Q: What does GGA-PBEsol give for the Cu(Ag) defect in LaY4Ag intermetallic (#123) (1 in 4)?
A: The energy of substitution is 0.3 eV.

Q: What does GGA-PBEsol give for Hf2IrAl3 (P63/mmc)?
A: The single-crystal elastic constant C33 is 293.1 GPa, the single-crystal elastic constant C44 is 108.2 GPa, the Poisson's ratio (Voigt–Reuss–Hill average) is 0.259, the longitudinal sound speed in the polycrystalline material is 5.194 km/s, the transverse sound velocity v_t of the polycrystalline aggregate is 2.964 km/s and the Debye characteristic temperature from elastic data is 385.6 K.

Task: estimate the MS-B86bl result for Ta substituting for Zr (site 1 of 2) in Zr3Ir2NiZnAl2 (Cm) (1 in 9).
Answer: density of states within about 0.4 eV of the Fermi energy 0.532 states/eV per atom

Q: What does HSE give for the Mo(Ta) defect (12-fold site) in tantalum boride (Ta3B4) (#71) (1 in 15)?
A: The density of states within about 0.4 eV of the Fermi energy is 0.239 states/eV per atom.